PBE0 gives zinc-blende ScN a calculated smallest direct gap of 4.378 eV. Measurements on ScN (rock-salt, Fm-3m) find a smallest direct gap of 2.1 eV.

PBE predicts that a sheet of Hf$_{3}$TaSe$_{8}$ has a density of states within about 0.2 eV of the Fermi energy of 0.356 states/eV per atom.